Crystal & Space group & Case & Method & Remark & Result \\
\hline
non-crystalline InGaZnO$_4$ & - & O atom (neighbours Ga at 1.83 Å (which has 4 O), In at 2.12 Å (5 O), In at 2.15 Å (5 O); 4.0 Å from the defect) at an O vacancy holding one H (charge +1; as H on metal; the missing O was bonded to 3 In; nearest metals In at 2.0 Å, In at 2.1 Å, In at 2.3 Å, Zn at 3.1 Å and In at 3.1 Å) & r²SCAN & such values missed their lab check; a learned potential made the glass & ¹⁷O quadrupolar coupling constant C_Q 5.27 MHz; η$_Q$ 0.59 \\
gaseous Mo(NtBu)Me2⁻ & - & doublet, anion of: (tert-butylimido)dimethylmolybdenum & r²SCAN-D4//ωB97X-D3(BJ) & a ground state's spin is unsure & E$_{el}$(quartet) − E$_{el}$(doublet) -0.04 eV \\
amorphous In-Ga-Zn oxide (In:Ga:Zn = 1:2:1) & - & O atom (bonded to 1 In and 3 Ga; to 1 In and 2 Ga without the defect; 2.52 Å from the defect) at an O vacancy holding two H (charge 0; as two H on metals; the missing O was bonded to 1 Ga and 3 Zn; nearest metals Zn at 1.7 Å, Zn at 1.9 Å, Zn at 1.9 Å, Ga at 2.4 Å and In at 3.5 Å) & HSE06 on r²SCAN geometries & such values missed their lab check; a learned potential made the glass; includes a lasting rearrangement of the glass & ¹⁷O quadrupolar coupling constant C_Q 3.60 MHz \\
SnCl$_2$ adsorbed on hydroxylated α-cristobalite SiO$_2$(101) with 4.9 single Si–OH groups per nm² & - & coverage 0.61 per nm², intact & r²SCAN+rVV10 & this method missed its lab check & ΔE$_{ads}$ (negative means binding) -1.11 eV \\
titanium disilicide (TiSi$_2$) & Cmcm & F at a vacancy trap on the Si sublattice, the lowest of the inequivalent Si sites, F next to 3 Ti and 3 Si & r²SCAN & not checked against measurements & E$_b$ of interstitial F to the vacancy (no ZPE, E$_b$ > 0 for attraction) 2.38 eV; ZPE-corrected binding energy of interstitial fluorine to the vacancy (positive for attraction) 2.40 eV \\
fluorite-type cobalt disilicide & Fm$\bar{3}$m & complex formed by a Co vacancy and substitutional Ru on the Co site (V$_{Co}$–Ru$_{Co}$), in the lowest form on its migration path & r²SCAN & a rival form or path lies close; not checked against measurements & algebraically smallest eigenvalue of P$_{ij}$, the elastic dipole tensor (positive if the crystal expands) -1.3 eV; median of the three elastic dipole tensor eigenvalues (positive when the crystal tends to expand) 2.7 eV; elastic dipole tensor, max. principal value (> 0 for expansion) 4.7 eV \\
the gas-phase ion-pair formation e⁻ + SeCl(OEt) → SeCl⁻ + OEt⁺ (rearranged) + e⁻ & - & - & CCSD(T)//ωB97X-D3(BJ) & not checked against measurements & thermochemical threshold at 0 K 6.29 eV \\
Ir3 cluster adsorbed on clean TiN(100) & - & lowest flat-lying form & r²SCAN+rVV10 & - & minimum intra-cluster Ir-Ir bond length 2.52 Å; d$_{min}$ to surface N 1.94 Å; Bader charge transfer from the cluster to the support (positive when the cluster loses electrons) -1.29 e; Hirshfeld-partitioned net spin moment on the supported cluster 0.7 μB; cluster adhesion energy referenced to the unrelaxed gas-phase cluster in its supported shape (positive means bound) 9.59 eV \\
gas-phase DI process e⁻ + SnCl$_3$(NH$_2$) → 2e⁻ + SnCl$_3$⁺ + NH$_2$ & - & - & PBE0-D3(BJ)//ωB97X-D3(BJ) & not checked against measurements & thermochemical threshold at 0 K 11.58 eV \\
α-Bi$_2$Pd & - & r2SCAN structure, axes b < c < a & HSE06 + Boltzmann transport with a constant mean free path & the same calculation in r2SCAN missed its lab check & apparent charge-carrier density from the modulus of the mean Hall constant at 295 K 3.18 ×10²² cm⁻³; μ$_H$/λ at 295 K (mean free path λ in nm) 1.13 cm2/V·s \\
Si & Fd-3m & Sb on Si's site at the 30° Shockley partial, Burgers vector 1/6⟨112⟩, line along ⟨110⟩, glide plane (111), core structure: glide set, with its core atoms paired along the line, one defect per 15.4 Å of line & r²SCAN & - & d$_{min}$(Sb–X) in bulk, X = any neighboring atom, charge state +1 2.56 Å; Löwdin atomic charge on Sb in the bulk (q = +1) 0.34 e \\
subsurface interstitial N under the Al-terminated RuAl(100) surface & - & 1.4 N atoms/nm², most stable site 2.15 to 4.3 Å deep & rev-vdW-DF2 & - & maximum atomic displacement d$_{max}$ in the host 0.40 Å; host deformation energy 0.97 eV \\
Si-O bond-breaking step in wet etching of Sn silicate by aqueous H$_3$PO$_4$ (cluster model Si(OH)$_3$-OSn(OH)$_3$) & - & 3 further explicit waters, etchant at 1 mol/L, associative path & r²SCAN-D4/SMD//B3LYP-D4 & this method missed its lab check; includes the metal's uptake of water; the metal may hold too few waters; forms with a further bridge, which can be much lower, were left out & G$_{rel}$ of the reactant complex (RC) at 25 °C, with the infinitely separated reactants set to zero -53.3 kJ mol⁻¹; relative Gibbs energy of TS1 (Si-O formation, 25 °C, separated reactants taken as zero) -14.9 kJ mol⁻¹; Gibbs free energy at 25 °C of adduct intermediate Int1 referenced to the infinitely separated reactants -22.1 kJ mol⁻¹; ΔG of TS2 vs. separated reactants (H transfer, 25 °C) -16.2 kJ mol⁻¹; G(INT2, adduct) − G(separated reactants) at 25 °C -13.9 kJ mol⁻¹; Gibbs free energy of the third intermediate (adduct) relative to the separated reactants at 25 °C -2.7 kJ mol⁻¹ \\
neutral Cl atom interacting with a neutral Cr atom in vacuum & - & lowest electronic state found, relative to the separate atoms & scalar-relativistic Hartree-Fock & not checked against measurements & two-body interaction energy at 0.5 Å separation 849.5 eV; two-body interaction energy at 0.6 Å separation 502.1 eV; two-body interaction energy at 0.7 Å separation 304.5 eV; two-body interaction energy at 0.8 Å separation 182.7 eV; two-body interaction energy at 0.9 Å separation 113.4 eV; two-body interaction energy at 1 Å separation 73.64 eV \\
β-Si3N4(0001) with 6.0 NH2 and 6.0 NH per nm² & - & reaction N-H* + HfI4 → N-HfI3* + HI (first ligand exchange), 1.50 nm² cell & rev-vdW-DF2//r²SCAN+rVV10 & not checked against measurements & reaction energy with both reactants and products at infinite separation -0.14 eV; E$_{rxn}$ at the most stable site found (separated products vs. separated reactants) -0.83 eV; ΔE$_{rxn}$ from the separated reactants to the adsorbed products, prior to desorption -0.77 eV; ΔE$_{des}$ of the gaseous product 0.64 eV \\
CF$_2$ adsorbed on the clean AlN(10$\bar{1}$0) surface & - & coverage 1.08 per nm², intact & r²SCAN+rVV10 & not checked against measurements; at best metastable, as a reacted form is lower in r2SCAN+rVV10 & ΔE$_{ads}$ (negative means binding) -2.72 eV \\
amorphous In-Zn oxide (In:Zn = 1:2) & - & Zn atom (bonded to 4 O; 3.87 Å from the defect) at an O vacancy (charge +2; the missing O was bonded to 3 In and 2 Zn; nearest metals Zn at 2.2 Å, In at 2.4 Å, In at 2.4 Å, Zn at 2.4 Å and In at 2.6 Å) & HSE06 on r²SCAN geometries & such values missed their lab check; a learned potential made the glass & QCC C_Q for Zn-67 31.6 MHz \\
amorphous InGaZnO_x (In/Ga/Zn molar ratio 1/4/1) & - & O atom (neighbours Ga at 1.85 Å (which has 3 O), Zn at 1.95 Å (4 O), In at 2.06 Å (6 O); 3.23 Å from the defect) at an O vacancy (charge 0; the missing O was bonded to 3 Ga; nearest metals Ga at 1.4 Å, Ga at 1.6 Å, Ga at 2.1 Å, Ga at 2.8 Å and Ga at 3.4 Å) & HSE06 ΔSCF on r²SCAN geometries & not checked against measurements; a learned potential made the glass & O 1s binding energy relative to the average for oxygen in the defect-free film -1.20 eV \\
wurtzite AlN with substitutional Mg (8.33% of cations) and substitutional O (8.33% of anions) & - & stress-free, one quasi-random Al44Mg4N44O4 cell & HSE06 & not checked against measurements & a 3.121 Å; lattice constant c 4.977 Å \\
Gd in place of Hf at the 180° domain wall on (010) in polar orthorhombic (Pca21) Hf0.5Zr0.5O2 & - & with the tetragonal pattern kept and the polar layers in register, cations ordered in planes that alternate along c, charge -1, defect at (0, 0, 0) of the non-polar parent's cell, one defect per 53 Å² of wall, wall moving with oxygen staying in its cation tetrahedron & LDA on r²SCAN+rVV10 geometries & not checked against measurements; uncorrected for its images' field, which can attract the wall & overall DW propagation barrier across the defect site (easier direction) 0.381 eV; maximum cumulative energy rise as the domain wall passes the defect, harder direction 0.602 eV \\
FeH(CO)$_2$⁺ → FeH(CO)⁺ + CO (gas phase) & - & - & ωB97M-V//ωB97X-D3(BJ) & not checked against measurements; a ground state's spin is unsure; a structure keeps a stray imaginary mode & 0 K dissociation energy 0.99 eV \\
gas-phase dissociation SnCl3(OSiMe3) → SnCl2(OSiMe3) + Cl & - & - & B2GP-PLYP-D3(BJ)//ωB97X-D3(BJ) & not checked against measurements & D_0 3.58 eV \\
amorphous Al2O3 with 7.2 OH per nm² & - & reaction [C4H10O3P]* + Mo(PhEt)2 → [C4H10O3P]Mo(PhEt)* + PhEt (Mo(PhEt)2 = bis(ethylbenzene)molybdenum) at a full inhibitor layer of butylphosphonic acid (bound by BuPO3H2 + OH* → PC4H10O3* + H2O; 5.4 per nm²), 1.11 nm² cell & r²SCAN+rVV10 & not checked against measurements; crowded by its periodic images; from a constrained structure, not a true saddle; one patch of a glass that a learned potential made; the constraint may raise the top; the reference layer relaxed to a lower form; the slab has a lower form & energy barrier with respect to the adsorbed state 3.94 eV \\
neutral K atom interacting with a neutral Ni atom in vacuum & - & lowest electronic state found, relative to the separate atoms & scalar-relativistic ωB97M-V & not checked against measurements & two-body interaction energy at 1.1 Å separation 40.50 eV; two-body interaction energy at 1.2 Å separation 25.20 eV; two-body interaction energy at 1.3 Å separation 15.43 eV; two-body interaction energy at 1.4 Å separation 9.326 eV; two-body interaction energy at 1.5 Å separation 5.613 eV; two-body interaction energy at 1.6 Å separation 3.410 eV \\